Simulation summary

We ran PBEsol on rhombohedral RuTa3O8 (space group No. 148) and found that its formation energy is -2.26 eV/atom.
When cubic CsMoIn2F6 (space group No. 225) is calculated with PBEsol (remark: doubtful: it includes the strain energy of another functional's geometry), the formation energy is -2.09 eV/atom.
When tetragonal PbCaZr2O6 (space group No. 123) is calculated with LDA, the formation energy is -3.08 eV/atom.
We ran LDA on Cd3HgZn2Se6 (space group P3m1) (remark: doubtful: it includes the strain energy of another functional's geometry) and found that its formation energy is -0.46 eV/atom.
When a sheet of BiSbSTe2 is calculated with PET-MAD-S 1.6 (machine-learned potential), the formation energy is -0.26 eV/atom.
When orthorhombic TaOTe (space group No. 65) is calculated with PBEsol (remark: doubtful: it includes the strain energy of another functional's geometry), the formation energy is -1.19 eV/atom.
When GeSnO3 (space group Amm2) is calculated with r2SCAN (remark: doubtful: it includes the strain energy of another functional's geometry), the formation energy is -1.36 eV/atom.
When Sr2SnZrO6 (space group P4/mmm) is calculated with PBE, the formation energy is -2.74 eV/atom.
We ran PBEsol on trigonal InB2PAs2 (space group No. 156) and found that its formation energy is 0.14 eV/atom.
We ran r2SCAN on rhombohedral PbMg4SeTe4 (space group No. 160) and found that its formation energy is -0.95 eV/atom.
When tetragonal BaCaCu2Se4 (space group No. 123) is calculated with PBEsol (remark: doubtful: it includes the strain energy of another functional's geometry), the formation energy is -0.94 eV/atom.
We ran SevenNet-0 (machine-learned potential) on cubic LuTbCr4 (space group No. 216) and found that its formation energy is 0.14 eV/atom.
When hexagonal W3MoTe8 (space group No. 187) is calculated with r2SCAN (remark: doubtful: it includes the strain energy of another functional's geometry), the formation energy is -0.14 eV/atom.
When tetragonal SnSi2CGe2 (space group No. 119) is calculated with r²SCAN+rVV10 (remark: doubtful: it includes the strain energy of another functional's geometry), the formation energy is 0.43 eV/atom.
We ran PBEsol on SnSi4C3Ge2 (space group P3m1) and found that its formation energy is 0.05 eV/atom.
When SnSSe (space group Cm) is calculated with PBEsol, the formation energy is -0.38 eV/atom.
When Gd2Au2Cu4As5 (space group I4/mmm) is calculated with PBE+U, the formation energy is -0.36 eV/atom.
When tetragonal Sr3RuCoO7 (space group No. 107) is calculated with PBE+U, the formation energy is -2.35 eV/atom.
We ran r2SCAN on a 2D form of Y2Te2S (remark: doubtful: it includes the strain energy of another functional's geometry) and found that its formation energy is -1.79 eV/atom.
We ran PBEsol on tetragonal RbLaHf2O6 (space group No. 123) and found that its formation energy is -3.34 eV/atom.
We ran PBEsol on orthorhombic Hf2Zr2CN3 (space group No. 44) and found that its formation energy is -1.77 eV/atom.
When TiCrN2 (space group Fd-3m) is calculated with LDA (remark: doubtful: it includes the strain energy of another functional's geometry), the formation energy is -1.39 eV/atom.
We ran WC on WTa3N4 (space group P-3m1) (remark: doubtful: it includes the strain energy of another functional's geometry) and found that its formation energy is -1.02 eV/atom.
When a sheet of ZrSSe is calculated with PBE, the formation energy is -1.46 eV/atom.
When rhombohedral PbB2SiO6 (space group No. 148) is calculated with PBEsol, the formation energy is -2.30 eV/atom.
When orthorhombic AuAg2Pd2 (space group No. 41) is calculated with PET-OMAD-S (machine-learned potential), the formation energy is 0.14 eV/atom.
We ran r2SCAN on orthorhombic Ti3WGe8 (space group No. 38) and found that its formation energy is -0.07 eV/atom.
We ran MACE-MPA-0 (machine-learned potential) on orthorhombic Pb3ZrTi2O9 (space group No. 65) and found that its formation energy is -2.47 eV/atom.
We ran MACE-MPA-0 (machine-learned potential) on HfSc3N4 (space group Pm-3m) and found that its formation energy is -2.00 eV/atom.
When orthorhombic AgMg2GaS4 (space group No. 31) is calculated with PBEsol+D3(BJ) (remark: doubtful: it includes the strain energy of another functional's geometry), the formation energy is -1.02 eV/atom.
When In2GaAlO6 (space group P-6m2) is calculated with PBE+D4, the formation energy is -2.10 eV/atom.
In experiments on PtTe2 (P-3m1), the formation enthalpy is -14 kcal/mol (298 K). When PtTe2 (space group P-3m1) is calculated with rev-vdW-DF2, the formation energy is -0.38 eV/atom.